Computed values

When C(N) in amorphous O45.45Si36.36N18.18 (mean across sites) is calculated with HSE06 (remark: this method missed its lab check in oxides; a learned potential made the glass; HSE06 spreads holes too much in silica; only 3 of 6 sites gave a value), the ε_vert(+2→+1) − E_VBM is 2.58 eV and the energy separation from the vertical +2 → +1 level up to the conduction band edge is 2.99 eV.
We ran HSE06 on Ni(In) in amorphous O60In40 (mean across sites) (remark: this method missed its lab check; a learned potential made the glass; only 2 of 6 sites gave a value) and found that its ε_vert(0→+1) − E_VBM is -0.05 eV and its energy separation from the vertical 0 → +1 level up to the conduction band edge is 2.21 eV.
When interstitial Au in amorphous LaAlO3 (mean over sites) is calculated with HSE06 (remark: this method missed its lab check; a learned potential made the glass), the ε_vert(+2→+1) − E_VBM is 2.33 eV, the energy separation from the vertical +2 → +1 level up to the conduction band edge is 2.94 eV, the ε_vert(0→+1) − E_VBM is 1.70 eV and the energy separation from the vertical 0 → +1 level up to the conduction band edge is 3.57 eV.
When Co(Si) in amorphous N57.14Si42.86 (mean across sites) is calculated with HSE06 (remark: this method missed its lab check in oxides; a learned potential made the glass), the ε_vert(0→-1) − E_VBM is 1.40 eV, the energy separation from the vertical 0 → -1 level up to the conduction band edge is 2.91 eV, the ε_vert(-1→-2) − E_VBM is 2.42 eV, the energy separation from the vertical -1 → -2 level up to the conduction band edge is 1.79 eV, the ε_vert(-2→-1) − E_VBM is 1.05 eV and the energy separation from the vertical -2 → -1 level up to the conduction band edge is 3.16 eV.
When Cr on In's site in amorphous InGaZnO4 (mean over sites) is calculated with HSE06 (remark: this method missed its lab check; a learned potential made the glass; only 3 of 6 sites gave a value; often inside a band), the ε_vert(+2→+3) − E_VBM is -0.57 eV.
When F(N) in amorphous Si40N40O20 (mean across sites) is calculated with HSE06 (remark: this method missed its lab check in oxides; a learned potential made the glass; only 1 of 6 sites gave a value), the ε_vert(+2→+1) − E_VBM is 3.04 eV and the energy separation from the vertical +2 → +1 level up to the conduction band edge is 1.19 eV.
We ran HSE06 on holes trapped by the film itself in amorphous O66.67Hf33.33 (mean across sites) (remark: this method missed its lab check; a learned potential made the glass; only 1 of 6 sites gave a value) and found that its ε_vert(+1→+2) − E_VBM is -0.22 eV and its energy separation from the vertical +1 → +2 level up to the conduction band edge is 5.85 eV.
We ran HSE06 on Mn on W's site in amorphous WO3 (mean over sites) (remark: this method missed its lab check; a learned potential made the glass; only 2 of 6 sites gave a value) and found that its ε_vert(-3→-4) − E_VBM is 4.43 eV and its energy separation from the vertical -3 → -4 level up to the conduction band edge is -0.75 eV.
When Ni on Sn's site in amorphous SnO2 (mean over sites) is calculated with HSE06 (remark: this method missed its lab check; a learned potential made the glass; only 1 of 6 sites gave a value), the ε_vert(0→-1) − E_VBM is 2.60 eV and the energy separation from the vertical 0 → -1 level up to the conduction band edge is -0.18 eV.
When Cr on Al's site in amorphous Zr2Al2O7 (mean over sites) is calculated with HSE06 (remark: this method missed its lab check; a learned potential made the glass; only 1 of 6 sites gave a value), the ε_vert(+3→+2) − E_VBM is 2.98 eV and the energy separation from the vertical +3 → +2 level up to the conduction band edge is 2.46 eV.
We ran HSE06 on Cr on Ti's site in amorphous TiO2 (mean over sites) (remark: this method missed its lab check; a learned potential made the glass) and found that its ε_vert(+2→+1) − E_VBM is 2.50 eV and its energy separation from the vertical +2 → +1 level up to the conduction band edge is 1.74 eV.
When Co on Zr's site in amorphous ZrO2 (mean over sites) is calculated with HSE06 (remark: this method missed its lab check; a learned potential made the glass), the ε_vert(-1→-2) − E_VBM is 3.42 eV, the energy separation from the vertical -1 → -2 level up to the conduction band edge is 1.79 eV, the ε_vert(-2→-1) − E_VBM is 1.15 eV, the energy separation from the vertical -2 → -1 level up to the conduction band edge is 4.06 eV, the ε_vert(-3→-2) − E_VBM is 3.83 eV and the energy separation from the vertical -3 → -2 level up to the conduction band edge is 1.38 eV.
We ran HSE06 on Ni(Si) in amorphous O66.67Si33.33 (mean across sites) (remark: this method missed its lab check; a learned potential made the glass; HSE06 spreads holes too much in silica; often inside a band) and found that its ε_vert(0→+1) − E_VBM is -0.27 eV and its energy separation from the vertical 0 → +1 level up to the conduction band edge is 7.77 eV.
We ran HSE06 on Cu(Ga) in amorphous O60Ga40 (mean across sites) (remark: this method missed its lab check; a learned potential made the glass) and found that its ε_vert(0→-1) − E_VBM is 2.61 eV, its energy separation from the vertical 0 → -1 level up to the conduction band edge is 1.14 eV, its ε_vert(-1→0) − E_VBM is 0.42 eV, its energy separation from the vertical -1 → 0 level up to the conduction band edge is 3.33 eV and its ε_vert(-2→-1) − E_VBM is 2.24 eV.
We ran HSE06 on Cu(i) in amorphous Al42.86O42.86N14.29 (mean across sites) (remark: this method missed its lab check in oxides; a learned potential made the glass; often inside a band) and found that its ε_vert(+1→+2) − E_VBM is -0.43 eV and its energy separation from the vertical +1 → +2 level up to the conduction band edge is 5.13 eV.
When Se on Al's site in amorphous AlN (mean over sites) is calculated with HSE06 (remark: this method missed its lab check in oxides; a learned potential made the glass; often inside a band), the ε_vert(0→+1) − E_VBM is -0.02 eV and the energy separation from the vertical 0 → +1 level up to the conduction band edge is 3.54 eV.
We ran HSE06 on Ni(Si) in amorphous O45.45Hf18.18Si18.18N18.18 (mean across sites) (remark: this method missed its lab check in oxides; a learned potential made the glass) and found that its ε_vert(-1→0) − E_VBM is 0.18 eV and its energy separation from the vertical -1 → 0 level up to the conduction band edge is 4.17 eV.